Computed values

Crystal & Case & Theory & Remark & Result \\
\hline
NH₂/NH-terminated amorphous Si₃N₄ (4.3 NH₂/nm², 4.3 NH/nm²) & reaction [C5H7O2]* + Ru(tmm)(CO)3 → [C5H7O2]Ru(tmm)(CO)2* + CO (Ru(tmm)(CO)3 = tricarbonyl(trimethylenemethane)ruthenium) at a full inhibitor layer of acetylacetone (enol) (bound by Hacac + NH2* → C5H7O2* + NH3; 3.4 per nm²), 1.16 nm² periodic slab, gas held at 10 Pa & transition-state theory on rev-vdW-DF2//r2SCAN+rVV10 & not checked against measurements; its edge-sharing tetrahedra may be unusually reactive; one patch of a glass that a learned potential made; the slab has a lower form; with estimated vibrations & −k_B d ln k_des/d(1/T) of the gaseous product at 250 °C 0.09 eV; log10[k_des(product) (s⁻¹)] at 250 °C 12.7 \\
clean W(110) & one impact of a neutral 50 eV Ar atom, normal incidence, impact parameters 0.87 Å to top-layer W and 0.84 Å to W at depth 2.1 Å, slab at 0 K, depth measured from the topmost host atom, positive inward & r2SCAN molecular dynamics & one trajectory, not a mean & slab kinetic energy at 24 fs 6.17 eV; slab kinetic energy at 30.2 fs 13.27 eV; slab kinetic energy at 44.3 fs 17.13 eV; slab kinetic energy at 56.2 fs 13.34 eV; slab kinetic energy at 62 fs 12.88 eV; slab kinetic energy at 73.5 fs 11.36 eV \\
the gas-phase dissociative electron attachment e⁻ + Ru(CO)2(PMe3) → Ru(CO)2⁻ + PMe3 & - & B2GP-PLYP-D3(BJ)//ωB97X-D3(BJ) & not checked against measurements & thermochemical threshold at 0 K 0.78 eV \\
polar orthorhombic Hf₀.₅Zr₀.₅O₂ (space group 29) with cation-site Ba at 3.12% and compensating O vacancies on 1.56% of the O sublattice & (001) film, equibiaxial strain -2%, one SQS realization, cell contents Zr₁₆Hf₁₅BaO₆₃ & HSE06 on r2SCAN+rVV10 geometries & not checked against measurements & theoretical band-gap energy (counting any defect levels) 5.5 eV \\
the aqueous cleavage of the Si-N bond of Si(NHSiH3)(OH)2-NHSiH3 (a cluster model of silicon nitride) by water (helped by H3PO4) & 3 further explicit waters, etchant at 1 mol/L, associative path & LC-ωPBE-D3(BJ)/SMD//B3LYP-D4 & this method missed its lab check & ΔG(TS4) vs. separated reactants (Si–N cleavage, 25 °C) 20.7 kJ/mol; ΔG(separated reactants → product complex) at 25 °C -30.1 kJ/mol \\
erbium-doped wurtzite AlN (16.7% of cation sites) & fully relaxed, single Al₄₀Er₈N₄₈ SQS & hybrid DFT (HSE06) & the same calculation in r2SCAN+rVV10 missed its lab check & k_t^2 10.4 % \\
nitrogen loss from adsorbed HCN (HCN* → CH* + N*) on the Si/Ti-terminated C54-TiSi₂(131) slab with bulk axes a < b < c & - & rev-vdW-DF2 & not checked against measurements; the surface itself rearranges & energy of reaction with all species adsorbed separately -1.11 eV \\
O at the Σ3(111)[1-10] symmetric tilt CTB of fcc Rh & interstitial solute, N/A = 3.2 nm⁻² & PBEsol + Landauer transport & the same calculation in r2SCAN missed its lab check on pure metals' clean boundaries; the solute hardly binds there; the solute's site lies off the boundary plane; may not be converged & Δγ_GB (specific resistance change from the clean GB) 0.203 fΩ m²; resistance-area product 0.281 fΩ m²; mean electron reflectivity 38.3 %; ballistic Landauer conductance per unit area 1.359 ×10¹⁵ S/m² \\
gas-phase dissociation SnMe3(Me-amd)⁺ → SnMe3 + Me-amd⁺ (rearranged) & Me-amd: N,N'-dimethylacetamidinato & ωB97M-V//ωB97X-D3(BJ) & not checked against measurements & dissociation energy (T = 0 K) 4.22 eV \\
amorphous SiBCN with 8% H (modelled as Si28B24N54C8H10) & one Ne atom & r2SCAN+rVV10 & not checked against measurements; the glass is a bond-switching model & median over 5 cells of the minimum solution energy (relative to the free gas, negative if bound) -0.18 eV; median solution energy over 5 cells with zero-point correction (most favourable site in each, relative to the free gas, negative if bound) -0.17 eV \\
gas-phase reaction Rh(EtCp)(CO)2 → Rh(CO)2 + EtCp & - & optB88-vdW//PBE0-D3(BJ) & not checked against measurements & ΔH_r(T = 298 K) 348.1 kJ/mol \\
anatase TiO2 with 1 Gd for Ti and 1 F for O in 8 formula units & lowest arrangement found, stress-free, space group Cm & r2SCAN+rVV10 & not checked against measurements & smallest unit-cell parameter 3.772 Å; intermediate lattice parameter 3.806 Å; longest lattice parameter 10.113 Å; V_f.u. 36.30 Å^3; Δr_max from ideal atomic positions 0.72 Å \\
dried amorphous SiO2, with strained, exposed Si and 1.4 free OH per nm² & Si atom (bonded to H and 3 C) of intact adsorbed SiHMe3, coverage 0.69 per nm² & r2SCAN+rVV10 & one small patch, and a learned potential made the glass; the surface is metastable, as it has a lower form; at best metastable, as a reacted form is lower & bonded Si–H distance 1.56 Å; length of the shortest silicon–carbon bond 1.85 Å; longest Si–C bond length 1.86 Å; Δz above the uppermost heavy atom of the adsorbate-free surface 1.1 Å \\
3C-SiC & Liᵢ, [defect] = 1×10²⁰ cm⁻³, q = +1, ignoring scattering from mobile carriers & PBEsol (partly with r2SCAN force constants) + T-matrix and Boltzmann transport & the same calculation in r2SCAN missed its lab check on dopants that give free carriers; the defect's scattering is probably a little low; may not be converged in the phonon mesh & phonon thermal conductivity at room temperature with mean free paths limited to 20 nm by boundary scattering 33.3 W m-1 K-1; phonon thermal conductivity at room temperature with mean free paths limited to 100 nm by boundary scattering 88.5 W m-1 K-1; phonon thermal conductivity at room temperature with mean free paths limited to 1000 nm by boundary scattering 199 W m-1 K-1 \\
the gas-phase dissociative electron attachment e⁻ + Ti(NEt2)2 → Ti(NEt2) + NEt2⁻ & - & ωB97M-V//ωB97X-D3(BJ) & not checked against measurements; a ground state's spin is unsure & thermochemical threshold at 0 K 2.81 eV \\
N adatom on clean GaN(10-10) & coverage 1.01 per nm², reacted: N2 (with N from the surface, unbound) & r2SCAN+rVV10 & not checked against measurements; other products may be lower & reactive adsorption energy E_ads vs. gas-phase adsorbate (more negative = stronger binding) -3.33 eV \\
Cu₂O(100) model of Cu native oxide with 5.6 bridging OH nm⁻² compared with amorphous SiO₂ with 4.1 OH nm⁻² & initial uptake of tricarbonyl(trimethylenemethane)ruthenium after the inhibitor butylphosphonic acid (100 Pa; a full layer wherever it stays), at 10 Pa precursor & transition-state theory on r2SCAN+rVV10 (no better than guessing on published processes) & this method missed its lab check on sticking probabilities; first steps on ideal surfaces, not a film's selectivity; one patch of a glass that a learned potential made; the reference surface relaxed to a lower form; the slab has a lower form; this approach missed its lab check on selectivity; uptake on SiO2 may be too high; uptake on oxidised Cu may be too low & log₁₀(r(oxidised Cu)/r(SiO₂)), T = 150 °C -65.0; log₁₀(r(oxidised Cu)/r(SiO₂)), T = 250 °C -52.4; log₁₀(r(oxidised Cu)/r(SiO₂)), T = 350 °C -43.9 \\
H solute atom at the Σ3 (112) symmetric tilt grain boundary about [1-10] in fcc Ir & area per solute atom of 0.72 nm² & RPBE & only its sign in r2SCAN was checked against measurements & ΔW_sep per solute atom (Rice-Wang), as-cleaved solute site, negative for embrittlement -0.93 eV \\
an O vacancy in amorphous In-Ga-Zn oxide (In:Ga:Zn = 2:1:3) & mean over samples & DD-PBE0 & a learned potential made the glass; not checked against measurements; some of its traps are shallow in r2SCAN, and may ionise in a larger cell & defect level +2/0 below E_C (positive = below the CBM), with each charge state at its minimum-energy site -0.12 eV \\
O vacancy near the interface between monoclinic HfO₂(001) and amorphous SiO₂, HfO₂ on top & located in the monoclinic-phase HfO₂, 1.5 Å off interface #1 & hybrid DFT (HSE06) & one site in one model; this method missed its lab check & thermodynamic transition level ε(+2/+1) referenced to the valence band maximum of monoclinic HfO₂ 3.39 eV; thermodynamic transition level ε(+1/0) referenced to the valence band maximum of monoclinic HfO₂ 3.98 eV; thermodynamic transition level ε(0/-1) referenced to the valence band maximum of monoclinic HfO₂ 5.43 eV \\
gas-phase dissociation Si(nBu)Cl3⁺ → Si(nBu)Cl2 + Cl⁺ & - & ωB97M-V//ωB97X-D3(BJ) & not checked against measurements & dissociation energy (T = 0 K) 7.95 eV \\
hydroxylated monoclinic HfO2(-111), with 2.3 terminal OH and 2.3 bridging OH per nm² & band of the O-H stretch of hydrogen-bonded OH bonded to two Hf (one mode per cell) at the reacting site before the step O-H* + SiMe3Cl → O-SiMe3* + HCl, 1.3 nm² cell & r2SCAN+rVV10 & - & mean length of the bonds involved in the stretch 0.997 Å; Cartesian force constant of the bonded pair projected onto the bond axis 34.0 eV/Å²; H···O H-bond distance 1.73 Å \\
Si at the Σ3 (111)[1-10] symmetric tilt grain boundary of bcc Mo & area per solute atom of 0.69 nm² & DFT (r2SCAN) & this method missed its lab check & solute segregation energy to the lowest-energy site from a substitutional site in bulk Mo (negative if bound) -0.96 eV \\
pair of neutral Sn and Lu atoms in vacuum & lowest state found, E(AB) − E(A) − E(B) & scalar-relativistic ωB97M-V & not checked against measurements & interatomic potential at 2.6 Å -1.731 eV \\